DFT results

crystal, case, theory, remark, ΔBE(Zn 2p3/2) vs. the substrate peak [eV]
bare amorphous InGaZnO4 substrate, "surface Zn atom (bonded to 3 O; 1.2 Å below the adsorbate-free surface's top heavy atom) beside intact adsorbed SiMe3(NHSiMe3), surface coverage 0.86 nm⁻²", HSE06 ΔSCF on r²SCAN+rVV10 geometries, "its lab check passed, but had no case like this; one small patch, and a learned potential made the glass; a bond of the surface opens", 0.26
hydroxylated (0001) slab of wurtzite ZnO (bridging OH: 5.6 nm⁻²), "surface Zn atom (bonded to 3 O; 1.6 Å below the adsorbate-free surface's top heavy atom; one of 2 alike) beside intact adsorbed aniline, surface coverage 0.92 nm⁻²", HSE06 ΔSCF on r²SCAN+rVV10 geometries, the slab has an unscreened polarization field; the slab's own field lowers the top's lines by roughly 0.2 eV against the substrate's; a bond of the surface opens, 0.80